First-principles data

At the r2SCAN+rVV10 level, CrKSe2 in R-3m, rhombohedral shows an E_form of -1.13 eV/atom.